Calculated properties

With vdW-DF-cx, we obtain for a sheet of gamma-GaSe (2-layer) a directionally averaged hole effective mass (harmonic mean) of 2.972 mₑ.
Calculations on La₂GaAlO₆ (R3̄) with PBE+D3(BJ) (remark: doubtful) yield a directionally averaged hole effective mass (harmonic mean) of 1.243 mₑ.
Calculations on ZrWO₅ (Cc) with LDA (remark: doubtful) yield a directionally averaged hole effective mass (harmonic mean) of 2.398 mₑ.
Calculations on MgCdZn₂O₄ (Pm) with PBE yield a directionally averaged hole effective mass (harmonic mean) of 0.607 mₑ.